HfZrInN (P3̄m1); GGA-PBEsol; lowest optical phonon at the zone centre (negative if imaginary) 57.87 cm⁻¹; resistivity from phonons at 300 K (in the basal plane) 27.31 μΩ cm; resistivity from phonons at 300 K (along c) 36.12 μΩ cm; electron-phonon coupling constant λ 0.416; electrons' mean free path at 300 K 7.428 nm
MgAg₂SnTe₄ (I4̄), [100] axis strained uniaxially by +2.4%; HSE; lowest optical phonon at the zone centre (negative if imaginary) 30.82 cm⁻¹